Crystal, System, Method, Result
second intermediate in the aqueous cleavage of the Si-O bond of SiF3-OSi(OH)3 (a cluster model of SiO2) by NH2OH (by its O), "3 further explicit waters, etchant at 1 mol/L, associative path; at this point: adduct", ωB97M-V/SMD//B3LYP-D4, Wiberg bond index of the Si–O bond to the leaving group 0.57; IAO-derived charge of the silicon center 1.94 e; IAO partial charge of the leaving oxygen atom -1.04 e
third transition state in the aqueous cleavage of the Si-O bond of Si(OSiH3)2(OH)-OH (a cluster model of SiO2) by HF with H3O⁺, "3 further explicit waters, etchant at 1 mol/L, its parts already together, associative path; at this point: H transfer", ωB97M-V/SMD//B3LYP-D4, Wiberg bond index of the Si–O bond to the leaving group 0.62; IAO-derived charge of the silicon center 1.94 e; IAO partial charge of the leaving oxygen atom -0.79 e
the first transition state in the aqueous cleavage of the Si-O bond of SiF2-O in the ring SiF2O(SiH2O)3 (a cluster model of SiO2) by water, "3 further explicit waters, in pure water, associative path; at this point: Si-O forms", ωB97M-V/SMD//B3LYP-D4, Wiberg bond index of the Si–O bond to the leaving group 0.73; IAO-derived charge of the silicon center 2.02 e; IAO partial charge of the leaving oxygen atom -1.01 e; bond order (Wiberg) of the nascent Si–O bond 0.22
second transition state in the aqueous cleavage of the Si-O bond of Si(OH)2-O in the ring Si(OH)2O(SiH2O) (a cluster model of strained SiO2) by HF2⁻, "3 further explicit waters, etchant at 1 mol/L, associative path; at this point: Si-O breaks and H transfer", ωB97M-V/SMD//B3LYP-D4, Wiberg bond index of the Si–O bond to the leaving group 0.31; IAO-derived charge of the silicon center 1.93 e; IAO partial charge of the leaving oxygen atom -0.99 e
the fifth intermediate in the aqueous cleavage of the Si-O bond of Si(NH2)3-OSiH3 (a cluster model of silicon oxynitride) by HF with H3O⁺, "3 further explicit waters, etchant at 1 mol/L, its parts already together, associative path; at this point: adduct", ωB97M-V/SMD//B3LYP-D4, Wiberg bond index of the Si–O bond to the leaving group 0.39; IAO-derived charge of the silicon center 1.80 e; IAO partial charge of the leaving oxygen atom -0.84 e; Wiberg bond order of the new Si–F bond 0.49
first intermediate in the cleavage of the Si–O bond of the SiO2 cluster model Si(OH)F2-OSi(OH)3 by HF in aqueous solution, "3 further explicit waters, etchant at 1 mol/L, associative path; at this point: adduct", ωB97M-V/SMD//B3LYP-D4, Wiberg bond index of the Si–O bond to the leaving group 0.67; IAO-derived charge of the silicon center 2.02 e; IAO partial charge of the leaving oxygen atom -1.03 e
third intermediate in the aqueous cleavage of the Si-O bond of Si(OSiH3)3-OH (a cluster model of SiO2) by NH3, "3 further explicit waters, etchant at 1 mol/L, associative path; at this point: adduct", ωB97M-V/SMD//B3LYP-D4, Wiberg bond index of the Si–O bond to the leaving group 0.34; IAO-derived charge of the silicon center 1.80 e; IAO partial charge of the leaving oxygen atom -0.69 e; Wiberg bond order of the new Si–N bond 0.43
second transition state in the aqueous cleavage of the Si-O bond of Si(C3H7)(OH)2-OSiH3 (a cluster model of a low-k film or a silane's monolayer) by F⁻, "3 further explicit waters, etchant at 1 mol/L, associative path; at this point: Si-O breaks", ωB97M-V/SMD//B3LYP-D4, Wiberg bond index of the Si–O bond to the leaving group 0.23; IAO-derived charge of the silicon center 1.83 e; IAO partial charge of the leaving oxygen atom -1.03 e